Simulation summary

crystal  symmetry  system  theory  remark  result
3C-silicon carbide  -  Mn replacing C, +2 charge state with 3 unpaired spins, manganese displaced to an interstitial-like position next to its vacated site, excluding scattering by free carriers  HSE06 (partly with r²SCAN force constants) + T-matrix and Boltzmann transport  the same calculation in r2SCAN missed its lab check on dopants that give free carriers; the defect's scattering is probably a little low; leaves out scattering by the defect's spin or reorientation; may not be converged in the phonon mesh; from a small supercell, whose images affect the defect strongly  κ_lat(300 K) at a defect concentration of 1×10¹⁷ cm⁻³ 537 W/mK; lattice thermal conductivity at 300 K for a defect concentration of 1 × 10¹⁸ cm⁻³ 509 W/mK; phonon thermal conductivity at 300 K and a defect density of 1 × 10¹⁹ cm⁻³ 374 W/mK; lattice thermal conductivity κ_L (300 K, 1e20 defects/cm³) 180 W/mK
indium gallium zinc oxide  R3m, rhombohedral  As replacing In, ordered approximant, 1e20 defects/cc, each with charge +2, excl. free-carrier scattering, directional avg.  PBEsol (partly with r²SCAN force constants) + T-matrix and Boltzmann transport  the same calculation in r2SCAN missed its lab check on dopants that give free carriers; the real, disordered material conducts heat much less well  lattice thermal conductivity κ_L at 300 K in the mass-only approximation for defect scattering 22.7 W/mK